CoSi2(111) without adsorbates, its outer trilayer consisting of one Co plane between two Si planes, surface Co atom (bonded to 7 Si, and to Cl of the adsorbate; 0.5 Å below the adsorbate-free surface's top heavy atom) beside adsorbed atomic Cl, areal coverage of 0.91 per square nanometer / r2SCAN ΔSCF on r2SCAN+rVV10 geometries (remark: its lab check passed, but had no case like this; its calibration, in a metal, may not carry over) / Co 2p3/2 core-electron binding energy (CEBE) from E_F on a scale anchored to one measured line: 778.22 eV
(2×2)-O_fcc/Ir(111) at θ_O = 0.25, Co atom (in C6H5CoO; bonded to 6 C, and to 2 Ir of the surface) of reacted CoCp(CO)2 (split into C6H5CoO (on Ir) and CO (on Ir)), areal coverage of 0.98 per square nanometer / RPBE ΔSCF on r2SCAN+rVV10 geometries (remark: its lab check passed, but had no case like this; its calibration, in a metal, may not carry over; other products may be lower; less sure for a transition metal in a compound) / Co 2p3/2 core-electron binding energy (CEBE) from E_F on a scale anchored to one measured line: 778.86 eV
clean Co(0001), surface Co atom (bonded to 9 Co, and to F of the adsorbate; 0.1 Å above the adsorbate-free surface's top heavy atom; one of 5 alike) beside the adsorbed product of the step MoF6 → MoF5* + F*, areal coverage of 1.19 per square nanometer / r2SCAN ΔSCF on r2SCAN+rVV10 geometries (remark: its lab check passed, but had no case like this; its calibration, in a metal, may not carry over; the product may have lower forms; about the mean of a spin-split line) / Co 2p3/2 core-electron binding energy (CEBE) from E_F on a scale anchored to one measured line: 778.36 eV
bare NiAl(110), Co atom (bonded to 3 C and N, and to Al of the surface) of intact adsorbed Co(CO)3(NO), coverage 1.08 per nm² / PBEsol ΔSCF on r2SCAN+rVV10 geometries (remark: its lab check passed, but had no case like this; its calibration, in a metal, may not carry over; less sure for a transition metal in a compound) / Co 2p3/2 core-electron binding energy (CEBE) from E_F on a scale anchored to one measured line: 779.69 eV
p(2×2) asymmetric-dimer reconstruction of clean Si(100), Co atom (bonded to 6 C, and to Si of the surface) of intact adsorbed CoCp(CO)2, areal coverage of 0.85 per square nanometer / r2SCAN ΔSCF on r2SCAN+rVV10 geometries (remark: its lab check passed, but had no case like this; partly dissociated, with a bond stretched by over 18%; its calibration, in a metal, may not carry over; less sure, as electrons probably drifted into a level that the hole pulls down; less sure for a transition metal in a compound) / binding energy E_b of the cobalt 2p3/2 level with respect to the vacuum level of the surface without adsorbates (calibrated to one measured line): 786.14 eV
clean Rh(111), Co atom (in C2CoNO3; bonded to N and 2 C, and to 3 Rh of the surface) of reacted Co(CO)3(NO) (split into C2CoNO3 (on Rh) and CO (on Rh)), areal coverage of 1.01 per square nanometer / PBEsol ΔSCF on r2SCAN+rVV10 geometries (remark: its lab check passed, but had no case like this; its calibration, in a metal, may not carry over; other products may be lower; less sure for a transition metal in a compound) / Co 2p3/2 core-electron binding energy (CEBE) from E_F on a scale anchored to one measured line: 779.09 eV
clean (110)-oriented RuAl surface, Co atom (in C10H8Co; bonded to 10 C, and to Ru of the surface) of reacted CoCp2 (split into C10H8Co (on Ru) and 2 × H (on Ru)), areal coverage of 1.00 per square nanometer / r2SCAN ΔSCF on r2SCAN+rVV10 geometries (remark: its lab check passed, but had no case like this; its calibration, in a metal, may not carry over; other products may be lower; less sure for a transition metal in a compound) / Co 2p3/2 core-electron binding energy (CEBE) from E_F on a scale anchored to one measured line: 779.28 eV
gaseous dicobalt octacarbonyl (Co2(CO)8), Co atom (bonded to 5 C and Co; one of 2 alike), free molecule / r2SCAN ΔSCF on r2SCAN+rVV10 geometries (remark: its calibration, in a metal, may not carry over; less sure for a transition metal in a compound) / E_B(Co 2p3/2) (E_vac = 0, calibrated to one experimental line): 787.29 eV
bare W(110), Co atom (in C6H5CoO; bonded to 6 C, and to 3 W of the surface) of the adsorbed product of the step CoCp(CO)2 → Co(C5H5)(CO)* + CO*, coverage 0.88 per nm² / PBEsol ΔSCF on r2SCAN+rVV10 geometries (remark: its lab check passed, but had no case like this; its calibration, in a metal, may not carry over; the product may have lower forms; less sure for a transition metal in a compound) / Co 2p3/2 core-electron binding energy (CEBE) from E_F on a scale anchored to one measured line: 779.04 eV